Simulation summary

monoclinic NaIn2GaI4 (No. 10), -0.75% strain applied along the [001] axis
functional: TPSSh
calculated band gap: 1.91 eV

cubic VRu2Si (No. 225), under 2.5 GPa
functional: LDA
remark: not the ground state
calculated band gap: 0.00 eV

FePt2Hg (P4/mmm), on the lattice of FePt2Zn
functional: r²SCAN
calculated band gap: 0.00 eV

monoclinic GaAl2B2N5 (No. 8), +3.6% shear, axes [001] and [010]
functional: HSE
calculated band gap: 4.25 eV